Computed values

crystal	space group	method	result	experiment
perovskite potassium trifluoronickelate	Pm-3m	r²SCAN+U, at 300 K with vibrations	vibrationally corrected r²SCAN+U equilibrium volume at 300 K 13.18 A^3/atom	-
hexagonal barium titanium oxide	-	an independent-particle absorption spectrum (r²SCAN, shifted to HSE06's gap)	birefringence value (Δn) at λ = 589 nm 0.031; optical constant n at 589 nm 2.31; calculated blueshift of the optical absorption onset from the electronic band gap 0.34 eV	refractive index = 2.2 (hexagonal, mean index); BaTiO3 (P4mm): size of the birefringence = 0.056 (single crystal, at 546 nm, 298 K)
tetragonal Ir2BaSi2	I4/mmm	DFT-r2SCAN	electrical resistivity at 300 K 17 micro-ohm cm	-
rhombohedral Sn2GeBr6	R-3m	DFT-r2SCAN	high-frequency dielectric constant 5.23	-